DFT results

Calculations on Mo4Nb2Ru (space group R3m) with DFT-PBEsol yield a D(E) averaged from about 0.2 eV below to about 0.2 eV above E_F of 0.752 states/eV per atom, a Voigt–Reuss–Hill shear modulus of 108.0 GPa, a Young's modulus E in the Hill approximation of 284.2 GPa, a second-order elastic constant C11 of 396.7 GPa, a second-order elastic constant C12 of 179.2 GPa and a second-order elastic constant C13 of 197.9 GPa. With DFT-PBEsol, we obtain for AgInMgPt (space group F-43m) (fixed MgPtCuIn cell) a D(E) averaged from about 0.2 eV below to about 0.2 eV above E_F of 0.275 states/eV per atom, a ⟨v_F⟩ of 12.03 10⁵ m/s, an unscreened plasma energy averaged over polarisation directions of 8.074 eV and a product of resistivity and electron mean free path, averaged over directions of 9.129 10⁻¹⁶ Ω m². Calculations on Cd2Ti3 (space group R-3m) with PBEsol+SOC yield a D(E) averaged from about 0.2 eV below to about 0.2 eV above E_F of 1.165 states/eV per atom, a maximum site-projected spin moment of 0.697 μB and a largest single-atom μ_orb (magnitude) of 0.013 μB. With DFT (LDA), we obtain for HfN3VZr (space group P3m1) (remark: not the ground state; doubtful) a D(E) averaged from about 0.2 eV below to about 0.2 eV above E_F of 0.515 states/eV per atom. Calculations on Bi2Ga3InP2 (space group P-4m2) with DFT-PBEsol yield a D(E) averaged from about 0.2 eV below to about 0.2 eV above E_F of 0.167 states/eV per atom. With LAK, we obtain for AgAlMo2Ru4 (space group R-3m) (uniaxial strain ∥ [0001]: -1.2%) a D(E) averaged from about 0.2 eV below to about 0.2 eV above E_F of 0.281 states/eV per atom. Calculations on AuGaSn (space group F-43m) with DFT-HSE06 yield a D(E) averaged from about 0.2 eV below to about 0.2 eV above E_F of 0.291 states/eV per atom and a ⟨v_F⟩ of 12.41 10⁵ m/s. With DFT-r2SCAN, we obtain for Ge2La2ScZr (space group Immm) (P = 4 GPa) a D(E) averaged from about 0.2 eV below to about 0.2 eV above E_F of 1.167 states/eV per atom. With vdW-DF3-opt1, we obtain for AuGaMg4 (space group I422) (fixed Mg4CuGa cell) a D(E) averaged from about 0.2 eV below to about 0.2 eV above E_F of 0.384 states/eV per atom. With DFT-HSE06, we obtain for CuLaZn2 (space group R3m) a D(E) averaged from about 0.2 eV below to about 0.2 eV above E_F of 0.639 states/eV per atom and a ⟨v_F⟩ of 4.550 10⁵ m/s. With HSEsol, we obtain for CMgZr2 (space group R-3m) (fixed MgTi2C cell) a D(E) averaged from about 0.2 eV below to about 0.2 eV above E_F of 0.224 states/eV per atom and a ⟨v_F⟩ of 5.194 10⁵ m/s. Calculations on SiTaV (space group P4/nmm) with SCAN yield a D(E) averaged from about 0.2 eV below to about 0.2 eV above E_F of 0.696 states/eV per atom. With DFT-r2SCAN, we obtain for Al6Ba2CuZn (space group R-3m) a D(E) averaged from about 0.2 eV below to about 0.2 eV above E_F of 0.482 states/eV per atom. Calculations on Pd2Cu3In3 (space group P-62m) with AM05 yield a D(E) averaged from about 0.2 eV below to about 0.2 eV above E_F of 0.221 states/eV per atom. With vdW-DF3-opt1, we obtain for BaAg2Ga3 (space group P6/mmm) (remark: doubtful) a D(E) averaged from about 0.2 eV below to about 0.2 eV above E_F of 0.408 states/eV per atom. Calculations on Ru2V (space group Immm) (fixed VNi2 cell) with DFT (LDA) yield a D(E) averaged from about 0.2 eV below to about 0.2 eV above E_F of 1.118 states/eV per atom and a ⟨v_F⟩ of 4.299 10⁵ m/s. Calculations on Cr3MnSn2 (space group P4mm) with vdW-DF2 yield a D(E) averaged from about 0.2 eV below to about 0.2 eV above E_F of 1.229 states/eV per atom, a Voigt–Reuss–Hill shear modulus of 55.05 GPa, a Young's modulus E in the Hill approximation of 146.0 GPa, a second-order elastic constant C11 of 219.4 GPa, a second-order elastic constant C12 of 89.65 GPa and a second-order elastic constant C13 of 114.2 GPa. With MVS, we obtain for Zr3S4Te2 (space group P3m1) a D(E) averaged from about 0.2 eV below to about 0.2 eV above E_F of 0.153 states/eV per atom. Calculations on Li4NiZn3 (space group P4/mmm) with BEEF-vdW yield a D(E) averaged from about 0.2 eV below to about 0.2 eV above E_F of 0.419 states/eV per atom. With DFT-PBEsol, we obtain for MoZn4Zr (space group F-43m) (-0.5% equibiaxial strain in (111)) a D(E) averaged from about 0.2 eV below to about 0.2 eV above E_F of 0.435 states/eV per atom, a strain-induced change in total energy of 0.681 meV/atom and an average of the two in-plane principal stresses (tension taken as positive) of -1.524 GPa. With LDA+U, we obtain for H6InMnV (space group P312) a D(E) averaged from about 0.2 eV below to about 0.2 eV above E_F of 0.030 states/eV per atom, a degree of spin polarisation around E_F of -16.98 % and a maximum site-projected spin moment of 1.654 μB. With BLYP, we obtain for Pb5SiC2 (space group R3m) a D(E) averaged from about 0.2 eV below to about 0.2 eV above E_F of 0.308 states/eV per atom. With DFT-r2SCAN, we obtain for BiOPPb4 (space group I4mm) a D(E) averaged from about 0.2 eV below to about 0.2 eV above E_F of 0.136 states/eV per atom. Calculations on Cu2NiSn4 (space group C2/m) (uniaxial strain ∥ [001]: +1%) with r2SCAN+rVV10 yield a D(E) averaged from about 0.2 eV below to about 0.2 eV above E_F of 0.329 states/eV per atom, a strain-induced change in total energy of 0.717 meV/atom and a σ_uniaxial (tensile > 0) of 1.097 GPa. Calculations on CMgY3 (space group Pm-3m) with HISS yield a D(E) averaged from about 0.2 eV below to about 0.2 eV above E_F of 0.758 states/eV per atom. Calculations on La2CuAl3 (space group Cm) with rVV10 yield a D(E) averaged from about 0.2 eV below to about 0.2 eV above E_F of 0.502 states/eV per atom. Calculations on GeSn (space group P-3m1) (-0.8% equibiaxial strain in (0001)) with DFT-r2SCAN yield a D(E) averaged from about 0.2 eV below to about 0.2 eV above E_F of 0.197 states/eV per atom, a ⟨v_F⟩ of 4.633 10⁵ m/s, a strain-induced change in total energy of 1.319 meV/atom and an average of the two in-plane principal stresses (tension taken as positive) of -0.822 GPa. With WC, we obtain for L12 Ni3Pt (+1.5% (001) biaxial strain, out-of-plane dimension fixed) a D(E) averaged from about 0.2 eV below to about 0.2 eV above E_F of 1.659 states/eV per atom, a ⟨v_F⟩ of 2.507 10⁵ m/s, a degree of spin polarisation around E_F of -65.96 % and a maximum site-projected spin moment of 0.740 μB. Calculations on AlNiRuTi (space group F-43m) with DFT-HSE06 yield a D(E) averaged from about 0.2 eV below to about 0.2 eV above E_F of 0.587 states/eV per atom and a ⟨v_F⟩ of 4.172 10⁵ m/s. With DFT-HSE06, we obtain for HfNPtZr (space group P-6m2) a D(E) averaged from about 0.2 eV below to about 0.2 eV above E_F of 0.581 states/eV per atom. With DFT (LDA), we obtain for Mg2Pd3Sn (space group P-3m1) a D(E) averaged from about 0.2 eV below to about 0.2 eV above E_F of 0.353 states/eV per atom. With r2SCAN+D3(BJ), we obtain for HfSe2Te2Zr (space group P-3m1) (-0.5% equibiaxial strain in (0001)) a D(E) averaged from about 0.2 eV below to about 0.2 eV above E_F of 0.209 states/eV per atom, a strain-induced change in total energy of 0.490 meV/atom and an average of the two in-plane principal stresses (tension taken as positive) of -0.599 GPa.